formula	space group	case	method	result
Bi3PtNi	P2_1/m, No. 11	at 2 GPa	r2SCAN	N(E) within ~0.2 eV of E_F 0.468 states/eV per atom
CuBa2LiAs2	P-6m2, No. 187	-	PET-OMAD-S (machine-learned potential)	E_f -0.8 eV per atom